DFT results

crystal & symmetry & case & method & remark & result \\
\hline
AlInN$_{3}$Sc & P3m1 & (0001) biaxial strain, ε = +2% & PBEsol & - & cell volume per atom 11 Å3/atom \\
CLiSc & F$\bar{4}$3m & - & LDA & - & cell volume per atom 12 Å3/atom \\
InMgBi & F-43m & at 3 GPa & r2SCAN & - & a 7.028 angstrom; mass per unit volume 6.660 g/cm^3; mean NN distance 3.043 angstrom; average In-site bond length (8 nearest neighbors) 3.043 angstrom \\
KAuICl & Cm & - & PBEsol & - & ε$_{s}$ 4 \\
CuNbVO6 & P1 & - & PBEsol+U & - & total magnetic moment per atom 0.1 μB per atom \\
Al$_{2}$SSe$_{2}$ & Cc & (010) biaxial strain, ε = +2% & TASK & - & theoretical band gap E$_{g}$ 4.4 eV \\
CIn$_{2}$ & P6$_{3}$/mmc & - & PBEsol & - & cell volume per atom 19 Å3/atom \\
Au$_{4}$In$_{3}$ & I4/mmm & - & PBEsol & without LO-TO splitting & highest Γ-point phonon frequency 181 cm-1 \\
MgPtSi$_{2}$Sr & F222 & - & r2SCAN & - & a 5.986 angstrom; length of lattice vector b 5.991 angstrom; lattice constant c 10.78 angstrom; mass per unit volume 6.238 g/cm^3; mean NN distance 2.645 angstrom; average distance from Pt to its 4 nearest neighbors 2.590 angstrom \\
V2Co3Ni & Cmmm & - & LDA & - & E$_{form}$ -0.2 eV/atom \\
SiTe$_{2}$ (silicon ditelluride) & I$\bar{4}$2d & uniaxial strain ∥ [001]: -0.8% & HSE06 & - & theoretical smallest valence-to-conduction band gap at the same k-point 2.237 eV \\
Nb$_{2}$TaTiW$_{4}$ & C2/m & - & PET-OMat-S (machine-learned potential) & - & incompressibility 219 GPa \\